First-principles data

r²SCAN gives Na2BaS2 (No. 164) a ΔEf of -1.7 eV atom⁻¹.
LDA predicts that ZrTaSi2 (No. 11) (remark: doubtful: it includes the strain energy of another functional's geometry) has a ΔEf of -0.7 eV atom⁻¹.